{"compound": "clean (100) surface of TiN", "system": "reaction [C6H5N]H* + MoO2(acac)2 → [C6H5N]MoO2(acac)* + Hacac (MoO2(acac)2 = bis(acetylacetonato)dioxomolybdenum) at a full inhibitor layer of aniline (bound by aniline → C6H6N* + ½ H2; 4.5 per nm²), less one molecule per cell,, cell footprint 1.78 nm², gas pressure set to 10 Pa", "method": "transition-state theory on optB88-vdW//r2SCAN+rVV10", "remark": "not checked against measurements; from a constrained structure, not a true saddle; its electronic state is in doubt; the top may be a constrained point on the way into the layer; with estimated vibrations", "log10 of the net turnover frequency in s⁻¹ at 150 °C, neglecting competing reactions": 2.5, "log10 of the net turnover frequency in s⁻¹ at 250 °C, neglecting competing reactions": 1.5, "log10 of the net turnover frequency in s⁻¹ at 350 °C, neglecting competing reactions": 0.8}
{"compound": "amorphous HfO2 with 6.7 OH per nm²", "system": "reaction [C4H7O2]* + HfCl4 → Cl* + [C4H7O2]HfCl3* at a full inhibitor layer of butanoic acid (bound by nPrCOOH + OH* → C4H7O2* + H2O; 5.0 per nm²), 1.19 nm² cell", "method": "ωB97M-V//r2SCAN+rVV10", "remark": "not checked against measurements; a higher saddle may lie on the way; an unconfirmed saddle; one patch of a glass that a learned potential made", "apparent activation energy relative to the separated reactants [eV]": 0.01, "reaction barrier from the adsorbed state [eV]": 0.54}
{"compound": "clean W(110) surface", "system": "reaction MoO2Br2 → MoO2Br* + Br*, 1.13 nm² surface unit cell", "method": "RPBE//r2SCAN+rVV10", "remark": "r2SCAN+rVV10 missed its lab check on barriers; a higher saddle may lie on the way; a lower, reacted state exists; the saddle may be that of another motion", "reaction barrier from the adsorbed state [eV]": -0.17}
{"compound": "clean Ru(0001) surface", "system": "reaction Ni(dmap)2 → C10H23N2NiO2* + H* (by C-H scission; Ni(dmap)2 = bis(1-dimethylamino-2-propoxo)nickel), cell footprint 1.57 nm², gas pressure set to 10 Pa", "method": "transition-state theory on optB88-vdW//r2SCAN+rVV10", "remark": "r2SCAN+rVV10 missed its lab check on sticking probabilities; with estimated vibrations", "lg of the reactive collision probability at the surface at 250 °C": 0.0}
{"compound": "SiOCH, modeled as methylated amorphous SiO2 with 2.8 Si-CH3 and 1.4 OH per nm²", "system": "reaction O-H* + Ni(dmap)2 → O-Ni(dmap)* + Hdmap (Ni(dmap)2 = bis(1-dimethylamino-2-propoxo)nickel), cell footprint 1.45 nm², gas pressure set to 10 Pa", "method": "transition-state theory on HSE06-D3(BJ)//r2SCAN+rVV10", "remark": "r2SCAN+rVV10 missed its lab check on sticking probabilities; a lower path may exist; a spin crossing wasn't calculated; one patch of a glass that a learned potential made; the slab may have a lower form", "Arrhenius activation energy for reaction from the adsorbed state (250 °C) [eV]": 0.18, "log10 of the rate constant from the adsorbed state in s⁻¹ at 250 °C": 12.2, "log kb (base 10, backward reaction, s⁻¹) at 250 °C": 11.2, "lg of the reactive collision probability at the surface at 250 °C": 0.0}
{"compound": "clean Cu(111) surface", "system": "(ethylcyclopentadienyl)(pyrrolyl)ruthenium adsorbed on a full inhibitor layer of aniline (bound by aniline → C6H6N* + ½ H2; 5.4 per nm²), less one molecule per cell,, cell footprint 1.48 nm², gas pressure set to 10 Pa", "method": "transition-state theory on rev-vdW-DF2//r2SCAN+rVV10", "remark": "not checked against measurements; with estimated vibrations", "log10 of the fractional coverage of physisorbed or chemisorbed intact molecules in equilibrium with the gas at 250 °C, not counting reactions": -9.8}